Computed values

formula & symmetry & case & theory & remark & electron effective mass m* [m_e] \\
\hline
Ba2CaB2Se6 & C2/m & - & PBEsol & doubtful & 0.84 \\
Sr2MgSe3 & Immm & - & r2SCAN & doubtful & 0.40 \\
Sr₂Pb₂Mg₂P₂BiSb & #8 & - & BLYP & doubtful & 0.41 \\
Sr2Ca2Sb2S & I4/mmm & - & GLLB-SC & - & 0.32 \\
C₃₄H₄₄ & #2 & at a pressure of 4.5 GPa & vdW-DF2 & - & 2.08 \\
ordered Sr₀.₈Ba₀.₂O & #87 & - & MVS & doubtful & 0.52 \\
TlHgCsCl₆ & #149 & ε = +3% along [11-20], all other strain components zero & mBJ & - & 2.31 \\
RuN₃O₃Br & #186 & lattice fixed to that of FeN₃O₃Br & r2SCAN+D3(BJ) & - & 7.50 \\